Computed values

Crystal & Space group & Theory & Result \\
\hline
Nb$_5$Ru$_6$Al & Immm, no. 71 & r²SCAN & unscreened free-carrier plasma energy ħω_p 3.89 eV; minimum unscreened ħω_p over polarizations 2.56 eV; lowest-energy plasmon 14.73 eV; percentage of solar radiation absorbed by an opaque slab 40 %; daylight transmission at 10 nm thickness 13 %; hyperbolic bandwidth 0.00 eV \\
Y$_2$Pd$_2$Bi & P4/mbm, no. 127 & r²SCAN & unscreened free-carrier plasma energy ħω_p 4.44 eV; minimum unscreened ħω_p over polarizations 3.33 eV; lowest-energy plasmon 12.02 eV; percentage of solar radiation absorbed by an opaque slab 42 %; daylight transmission at 10 nm thickness 25 %; hyperbolic bandwidth 0.00 eV \\
YPd7Ge2 & I4/mmm & r²SCAN & unscreened free-carrier plasma energy ħω_p 4.04 eV; minimum unscreened ħω_p over polarizations 3.88 eV; percentage of solar radiation absorbed by an opaque slab 45 %; daylight transmission at 10 nm thickness 20 %; hyperbolic bandwidth 0.00 eV; interband ε$_2$ averaged over 800–2500 nm 25 \\
HfNi$_2$Pt & Cmcm, no. 63 & r²SCAN & unscreened free-carrier plasma energy ħω_p 2.43 eV; minimum unscreened ħω_p over polarizations 2.05 eV; lowest-energy plasmon 14.65 eV; percentage of solar radiation absorbed by an opaque slab 41 %; daylight transmission at 10 nm thickness 15 %; hyperbolic bandwidth 0.00 eV \\
Sc$_6$Au$_5$Zn & Cmmm, no. 65 & r²SCAN & unscreened free-carrier plasma energy ħω_p 3.69 eV; minimum unscreened ħω_p over polarizations 3.31 eV; lowest-energy plasmon 12.29 eV; plasmonic quality factor −ε$_1$/ε$_2$ at 633 nm 0.32; percentage of solar radiation absorbed by an opaque slab 43 %; daylight transmission at 10 nm thickness 50 % \\
SrAgZn & C2/m, no. 12 & r²SCAN & unscreened free-carrier plasma energy ħω_p 4.36 eV; minimum unscreened ħω_p over polarizations 3.24 eV; lowest-energy plasmon 8.88 eV; plasmonic quality factor −ε$_1$/ε$_2$ at 633 nm 0.54; percentage of solar radiation absorbed by an opaque slab 31 %; daylight transmission at 10 nm thickness 29 % \\
Ca2In3Ga & Pmm2 & r²SCAN & unscreened free-carrier plasma energy ħω_p 5.67 eV; minimum unscreened ħω_p over polarizations 4.77 eV; lowest-energy plasmon 12.05 eV; plasmonic quality factor −ε$_1$/ε$_2$ at 633 nm 0.44; percentage of solar radiation absorbed by an opaque slab 35 %; daylight transmission at 10 nm thickness 25 % \\
SrMg & Pm$\bar{3}$m, no. 221 & r²SCAN & unscreened free-carrier plasma energy ħω_p 4.71 eV; lowest-energy plasmon 8.14 eV; plasmonic quality factor −ε$_1$/ε$_2$ at 633 nm 0.32; percentage of solar radiation absorbed by an opaque slab 35 %; daylight transmission at 10 nm thickness 37 %; interband ε$_2$ averaged over 800–2500 nm 16 \\